Calculated properties

When YSc3GaN5 (#8) is calculated with PBE, the mean electron mass is 0.30 electron masses.
We ran PBEsol on ordered TiSi0.5Ge1.5 (#21) (under biaxial strain of -1% in the (001) plane) and found that its longest distance from Ge to its first shell of neighbours is 3.284 Å and its strain normal to the (001) plane is 0.344 %.
We ran PBE on NaCl-type lanthanum antimonide and found that its longitudinal speed of sound in a polycrystal is 3.845 km/s, its transverse speed of sound in a polycrystal is 2.178 km/s and its elastic Debye temperature is 220.3 K. Measurements on it find a Debye temperature of 211 K.
When Cd6ZnS7 (#119) (under biaxial strain of -1% in the (110) plane) is calculated with LDA, the hole mass (harmonic mean over directions) is 0.267 m_e, the energy relative to the unstrained cell is 0.958 meV/atom and the mean in-plane stress, positive in tension is -0.585 GPa.
When K2WAgBr6 (#225) (at 2 GPa) is calculated with PET-MAD-S 1.6 (machine-learned potential), the volume is 29.2 Å³ per atom.
When a sheet of InGaSe2 (+1.5% biaxial strain in its plane) is calculated with PBE0@PBE, the calculated smallest direct gap is 2.693 eV.
When ordered Hf0.5Zr0.5N (#187) (under biaxial strain of -1% in the (0001) plane) is calculated with PBEsol, the volume is 11.4 Å³ per atom.
When Ga2AlPAs2 (#6) (+2% (001) biaxial strain, out-of-plane dimension fixed) is calculated with PBEsol, the mean electron mass is 0.06 electron masses.
We ran PET-OMat-S (machine-learned potential) on SnSi2Ge3 (#119) and found that its bulk modulus is 60 GPa.
We ran mBJ on α-bismuth triborate (remark: doubtful) and found that its hole mass (harmonic mean over directions) is 1.605 m_e.
When CaMgMn2Bi4 (#25) (at 2 GPa) is calculated with PBEsol (remark: doubtful), the density of states within about 0.2 eV of the Fermi level is 0.503 states/eV per atom.
We ran PBEsol+D3 on Al2GaAs3 (#119) and found that its calculated smallest direct gap is 1.355 eV.
When GeSi2 (P-3m1) is calculated with PBE, the hole mass (harmonic mean over directions) is 0.164 m_e.
When a 2D slab of BiSbS3 is calculated with PBEsol, the electron affinity is 5.12 eV.
We ran MACE-MPA-0 (machine-learned potential) on SnZn2SeTe2 (Cm) and found that its energy of formation is -0.38 eV per atom.
When Zn2SSe (P-4m2) is calculated with SevenNet-0 (machine-learned potential), the bulk modulus is 64 GPa.